Formula & Symmetry & Case & Functional & Remark & Result \\
\hline
SiC & P63mc & 4H polytype, in compression along [0001], other stresses relaxed & r2SCAN & - & ε$_{trans}$ (⊥ load, ⊥ [2$\bar{1}$$\bar{1}$0]) at ε$_{axial}$ = −21.5% 4.9 %; ε$_{trans}$ (⊥ load, ⊥ [2$\bar{1}$$\bar{1}$0]) at ε$_{axial}$ = −22% 5.1 % \\
IrO$_{2}$ & P4$_{2}$/mnm & rutile-type structure, in tension along [100], other stresses relaxed & r2SCAN & run without spin, though a magnetic state lies lower at the highest stress & ε$_{trans}$ (⊥ load, ⊥ [010]) at ε$_{axial}$ = +30% -2.0 %; ε$_{trans}$ (⊥ load, ⊥ [010]) at ε$_{axial}$ = +32.5% -1.9 %; ε$_{trans}$ (⊥ load, ⊥ [010]) at ε$_{axial}$ = +35% -1.9 %; ε$_{trans}$ (⊥ load, ⊥ [010]) at ε$_{axial}$ = +37.5% -1.9 % \\
NiAl & Pm-3m & in compression along [100], other stresses relaxed & r2SCAN & - & lateral strain in the [010] direction at 0.8% axial compression 0.3 %; lateral strain in the [010] direction at 2% axial compression 0.8 %; lateral strain in the [010] direction at 4% axial compression 1.6 %; lateral strain in the [010] direction at 6% axial compression 2.4 %; lateral strain in the [010] direction at 8% axial compression 3.2 %; lateral strain in the [010] direction at 10% axial compression 4.0 % \\
Ir & Fm-3m & under a constant hydrostatic tension of 2 GPa, in tension along [111], other stresses relaxed, stress and strain counted from the hydrostatic state & r2SCAN & past the first instability in r2SCAN & ε$_{trans}$ (⊥ load, ⊥ [1$\bar{1}$0]) at ε$_{axial}$ = +22.5% -3.1 % \\
GaN & P63mc & wurtzite structure, under a constant hydrostatic pressure of 8 GPa, in tension along [0001], other stresses relaxed, stress and strain counted from the hydrostatic state & r2SCAN & - & ε$_{trans}$ (⊥ load, ⊥ [2$\bar{1}$$\bar{1}$0]) at ε$_{axial}$ = +1% -0.2 %; ε$_{trans}$ (⊥ load, ⊥ [2$\bar{1}$$\bar{1}$0]) at ε$_{axial}$ = +2.5% -0.5 %; ε$_{trans}$ (⊥ load, ⊥ [2$\bar{1}$$\bar{1}$0]) at ε$_{axial}$ = +5% -1.0 %; ε$_{trans}$ (⊥ load, ⊥ [2$\bar{1}$$\bar{1}$0]) at ε$_{axial}$ = +7.5% -1.3 %; ε$_{trans}$ (⊥ load, ⊥ [2$\bar{1}$$\bar{1}$0]) at ε$_{axial}$ = +10% -1.6 %; ε$_{trans}$ (⊥ load, ⊥ [2$\bar{1}$$\bar{1}$0]) at ε$_{axial}$ = +12.5% -1.7 % \\
CaF2 & Fm-3m & fluorite-type structure, in tension along [110], other stresses relaxed & r2SCAN & - & lateral strain in the [001] direction at 1% elongation -0.1 %; lateral strain in the [001] direction at 2.5% elongation -0.3 %; lateral strain in the [001] direction at 5% elongation -0.6 %; lateral strain in the [001] direction at 7.5% elongation -0.7 %; lateral strain in the [001] direction at 10% elongation -0.8 % \\
Ta & Im-3m & in compression along [111], other stresses relaxed & r2SCAN & past the first instability in r2SCAN & ε$_{trans}$ (⊥ load, ⊥ [1$\bar{1}$0]) at ε$_{axial}$ = −10% 4.1 %; ε$_{trans}$ (⊥ load, ⊥ [1$\bar{1}$0]) at ε$_{axial}$ = −12% 5.0 %; ε$_{trans}$ (⊥ load, ⊥ [1$\bar{1}$0]) at ε$_{axial}$ = −14% 5.7 %; ε$_{trans}$ (⊥ load, ⊥ [1$\bar{1}$0]) at ε$_{axial}$ = −16% 6.3 %; ε$_{trans}$ (⊥ load, ⊥ [1$\bar{1}$0]) at ε$_{axial}$ = −18% 7.1 %; ε$_{trans}$ (⊥ load, ⊥ [1$\bar{1}$0]) at ε$_{axial}$ = −20% 7.6 % \\
TaN & P$\bar{6}$m2 & WC-type, [2$\bar{1}$$\bar{1}$0] tension under a constant hydrostatic pressure of 8 GPa, other stress components relaxed, stress and strain relative to the hydrostatic state & r2SCAN & - & lateral strain in the [0001] direction at 1% elongation -0.1 %; lateral strain in the [0001] direction at 2.5% elongation -0.3 %; lateral strain in the [0001] direction at 5% elongation -0.7 %; lateral strain in the [0001] direction at 7.5% elongation -0.9 %; lateral strain in the [0001] direction at 10% elongation -1.2 %; lateral strain in the [0001] direction at 12.5% elongation -1.5 % \\
AlN & P6$_{3}$mc & ordered Ga-for-Al substitution (1 per 6 Al sites), B4 parent lattice, cell formula Al$_{5}$GaN$_{6}$, cell symmetry P31m, total charge 0, tensile axis [0001], uniaxial stress conditions & r2SCAN & - & ε$_{trans}$ (⊥ load, ⊥ [2$\bar{1}$$\bar{1}$0]) at ε$_{axial}$ = +15% -1.3 %; ε$_{trans}$ (⊥ load, ⊥ [2$\bar{1}$$\bar{1}$0]) at ε$_{axial}$ = +16.2% -1.2 %; ε$_{trans}$ (⊥ load, ⊥ [2$\bar{1}$$\bar{1}$0]) at ε$_{axial}$ = +17.5% -0.9 % \\
TaAl3 & I4/mmm & D022 structure, in tension along [001], other stresses relaxed & r2SCAN & - & ε$_{trans}$ (⊥ load, ⊥ [100]) at ε$_{axial}$ = +15% -1.3 % \\
W & Im-3m & in compression along [110], other stresses relaxed & r2SCAN & - & lateral strain in the [001] direction at 0.8% axial compression 0.2 %; lateral strain in the [001] direction at 2% axial compression 0.5 %; lateral strain in the [001] direction at 4% axial compression 1.2 %; lateral strain in the [001] direction at 6% axial compression 2.1 %; lateral strain in the [001] direction at 8% axial compression 3.2 %; lateral strain in the [001] direction at 10% axial compression 4.8 % \\
CoSi$_{2}$ & Fm$\bar{3}$m & CaF2 prototype, tensile axis ∥ [100], all other σ$_{ij}$ = 0 & r2SCAN & run without spin, though a magnetic state lies lower at the highest stress; past the first instability in r2SCAN & ε$_{trans}$ (⊥ load, ⊥ [010]) at ε$_{axial}$ = +30% -7.7 %; ε$_{trans}$ (⊥ load, ⊥ [010]) at ε$_{axial}$ = +32.5% -8.0 %; ε$_{trans}$ (⊥ load, ⊥ [010]) at ε$_{axial}$ = +35% -8.3 %; ε$_{trans}$ (⊥ load, ⊥ [010]) at ε$_{axial}$ = +37.5% -8.6 %; ε$_{trans}$ (⊥ load, ⊥ [010]) at ε$_{axial}$ = +40% -8.8 %; ε$_{trans}$ (⊥ load, ⊥ [010]) at ε$_{axial}$ = +42.5% -9.0 % \\
Cu & Fm$\bar{3}$m & under uniaxial compression along [111], all other stress components relaxed & r2SCAN & - & ε$_{trans}$ (⊥ load, ⊥ [1$\bar{1}$0]) at ε$_{axial}$ = −12% 5.5 % \\
TiSi$_{2}$ & Fddd & C54 structure, axes b < a < c, in compression along [001], other stresses relaxed & r2SCAN & - & ε$_{trans}$ (⊥ load, ⊥ [100]) at ε$_{axial}$ = −0.8% 0.2 %; ε$_{trans}$ (⊥ load, ⊥ [100]) at ε$_{axial}$ = −2% 0.5 %; ε$_{trans}$ (⊥ load, ⊥ [100]) at ε$_{axial}$ = −4% 1.1 %; ε$_{trans}$ (⊥ load, ⊥ [100]) at ε$_{axial}$ = −6% 1.9 %; ε$_{trans}$ (⊥ load, ⊥ [100]) at ε$_{axial}$ = −8% 2.9 %; ε$_{trans}$ (⊥ load, ⊥ [100]) at ε$_{axial}$ = −10% 3.9 % \\
NiSi & Pnma & MnP structure, setting with c > a > b, under uniaxial compressive stress along [010] & r2SCAN & - & lateral strain in the [100] direction at 0.8% axial compression 0.3 %; lateral strain in the [100] direction at 2% axial compression 0.9 %; lateral strain in the [100] direction at 3% axial compression 1.4 %; lateral strain in the [100] direction at 4% axial compression 1.9 %; lateral strain in the [100] direction at 4.5% axial compression 2.2 %; lateral strain in the [100] direction at 5% axial compression 2.6 % \\
C & Fd$\bar{3}$m & constant hydrostatic P = 8 GPa, tension ∥ [100], other σ$_{ij}$ relaxed, σ and ε referenced to the state under P alone & r2SCAN & - & ε$_{trans}$ (⊥ load, ⊥ [010]) at ε$_{axial}$ = +45% 3.1 % \\